Q: What does hybrid DFT (HSE06) give for CaCoGe (space group P4/nmm, No. 129) (at 9 GPa)?
A: The electronic DOS in a window of about ±0.2 eV centered on the Fermi energy is 0.341 states/eV per atom.

Q: What does vdW-DF give for BaReF6 (space group R-3) (remark: doubtful: it includes the strain energy of another functional's geometry)?
A: The formation energy per atom is -2.99 eV/atom.

Q: What does r2SCAN+rVV10 give for C6H18Cr2N12 (space group R-3, No. 148) (uniaxial strain ε = +1.6% along [1-100])?
A: The lattice parameter c is 10.72 angstrom, the D_calc is 1.575 g/cm^3, the mean nearest-neighbour (NN) spacing is 1.122 angstrom, the minimum distance from C to its nearest neighbors is 1.164 angstrom, the d_max from C to its first coordination shell is 1.164 angstrom and the avg. transverse strain εT is -0.551 %.

Task: estimate the mBJ result for MgZnC (space group F-43m, No. 216).
Answer: median photon energy of the optical transitions 5.197 eV

Task: estimate the rVV10 result for CrFeH (space group Pmma, No. 51).
Answer: formation energy per atom 0.04 eV/atom

Task: estimate the hybrid DFT (HSE06) result for CaHgPH (space group R-3m, No. 166).
Answer: calculated Eg 1.44 eV

Q: What does ωB97X give for PdGeTe3 (space group C2/m) (remark: doubtful)?
A: The calculated minimum direct band gap is 5.082 eV and the median photon energy of the optical transitions is 8.603 eV.

Task: estimate the SevenNet-l3i5 (machine-learned potential) result for Cs4RbAuO2Se (space group P4/mmm, No. 123).
Answer: formation energy per atom -1.03 eV/atom

Q: What does MACE-MPA-0 (machine-learned potential) give for Pb2Al2O5 (space group Immm, No. 71)?
A: The G_VRH is 8.83 GPa, the Young's modulus E in the Hill approximation is 24.40 GPa, the ν_VRH is 0.382, the longitudinal acoustic velocity (polycrystalline average) is 3.133 km/s, the transverse acoustic velocity vT in polycrystalline form is 1.369 km/s and the Debye temperature from elastic wave velocities is 165.6 K.

Q: What does hybrid DFT (HSE06) give for SnCd2HgS4 (space group I-42m, No. 121)?
A: The D_calc is 5.053 g/cm^3, the mean nearest-neighbour (NN) spacing is 2.595 angstrom, the a-axis length is 6.041 angstrom, the lattice parameter c is 12.11 angstrom and the mean bond length between the Sn site and its 4 nearest neighbours is 2.777 angstrom.

Q: What does GW (G₀W₀@PBE) give for zinc(II) selenide (ZnSe) (space group P6_3mc, No. 186)?
A: The calculated Eg is 2.41 eV.
Measurements on ZnSe (F-43m) find a band gap of 2.7 eV (p-type).

Task: estimate the DFT-LDA result for C12H12Br2Cl2AgN2 (space group P-1, No. 2) (remark: doubtful: it includes the strain energy of another functional's geometry).
Answer: formation energy per atom -0.16 eV/atom

Q: What does DFT (PBEsol) give for TiNb3Co7Cu (space group R3m, No. 160) (uniaxial strain ε = -3% along [11-20])?
A: The volume is 12.1 Å^3/atom.

Q: What does HISS give for NbAuIn (space group P63/mmc)?
A: The electronic DOS in a window of about ±0.2 eV centered on the Fermi energy is 0.589 states/eV per atom.

Q: What does r2SCAN+SOC give for Sr2Au2Bi (space group P4/mbm)?
A: The volume is 28.7 Å^3/atom.

Task: estimate the SevenNet-l3i5 (machine-learned potential) result for Ti3MoSi4 (space group Pm, No. 6).
Answer: G_VRH 74.54 GPa, Young's modulus E in the Hill approximation 196.1 GPa, ν_VRH 0.316, longitudinal acoustic velocity (polycrystalline average) 7.470 km/s, transverse acoustic velocity vT in polycrystalline form 3.878 km/s and Debye temperature from elastic wave velocities 527.1 K

Q: What does DFT (r2SCAN) give for Co6CdHg2Si3 (space group Cmmm, No. 65)?
A: The lowest zone-center optical phonon frequency (negative if imaginary) is 78.12 cm⁻¹.

Task: estimate the DFT (PBEsol) result for Sc2NiGaO6 (space group R3, No. 146) (with the lattice vectors of Sc2NiAlO6).
Answer: total magnetic moment per atom 0.10 μ_B/atom

Task: estimate the DFT (PBEsol) result for SrPd4O8 (space group R-3m, No. 166).
Answer: electronic DOS in a window of about ±0.4 eV centered on the Fermi energy 0.798 states/eV per atom

Q: What does LAK give for Ni4Rh5Zn (space group P4/mmm)?
A: The electronic DOS in a window of about ±0.2 eV centered on the Fermi energy is 1.279 states/eV per atom.

Task: estimate the MVS result for CsKCa2Bi2 (space group P4mm, No. 99).
Answer: average electron effective mass 0.64 m_e

Task: estimate the hybrid DFT (HSE06) result for LaIn2O4 (space group Cmcm, No. 63).
Answer: volume 14.3 Å^3/atom

Q: What does DFT (PBEsol) give for Ti4Mo3 (space group C2/m, No. 12)?
A: The formation energy per atom is -0.12 eV/atom.

Task: estimate the DFT (r2SCAN) result for CdGa4Sb4S (space group R3m, No. 160) (uniaxial strain ε = +2.4% along [11-20]).
Answer: strain energy Es 3.919 meV/atom and uniaxial tensile stress (negative in compression) 1.897 GPa

Task: estimate the hybrid DFT (HSE06) result for AgCuZnGeTe4 (space group I-4, No. 82) ((001) in-plane biaxial strain of +2%, no out-of-plane cell relaxation) (remark: doubtful).
Answer: calculated Eg 0.27 eV

Task: estimate the hybrid DFT (HSE06) result for MnGeSe4 (space group C2/m) (spins ferromagnetic).
Answer: largest on-site spin moment 3.727 μ_B

Task: estimate the WC result for VMn2Si (space group P4/mmm, No. 123).
Answer: electronic DOS in a window of about ±0.2 eV centered on the Fermi energy 0.814 states/eV per atom, mean Fermi velocity ⟨vF⟩ 2.398 10⁵ m/s, spin polarisation near the Fermi level -52.39 %, largest on-site spin moment 0.532 μ_B, magnetocrystalline anisotropy energy E_MCA (positive favors an easy axis) 0.011 meV/atom and MCA energy density (+ easy axis, − easy plane) 0.163 MJ/m³

Q: What does DFT (PBEsol) give for Pb4ZnSe4Te (space group P3m1, No. 156) (remark: doubtful)?
A: The mh* (harmonic average over directions) is 0.520 m_e.

Task: estimate the DFT-LDA result for Zr3SSe2Te3 (space group P3m1) (on the lattice of Pt3SSe2Te3).
Answer: electronic DOS in a window of about ±0.2 eV centered on the Fermi energy 0.268 states/eV per atom

Q: What does WC give for MgLa2CrO6 (space group R-3) (-1.6% biaxial strain in the (0001) plane)?
A: The calculated Eg is 0.00 eV.

Task: estimate the DFT (PBEsol) result for Ba3CoC4 (space group C2/m, No. 12).
Answer: electronic DOS in a window of about ±0.2 eV centered on the Fermi energy 0.432 states/eV per atom, G_VRH 17.93 GPa, Young's modulus E in the Hill approximation 48.13 GPa, ν_VRH 0.342, longitudinal acoustic velocity (polycrystalline average) 3.719 km/s and transverse acoustic velocity vT in polycrystalline form 1.821 km/s

Q: What does PET-OMat-S (machine-learned potential) give for MnMo7 (space group P4/mmm, No. 123)?
A: The volume is 15.2 Å^3/atom.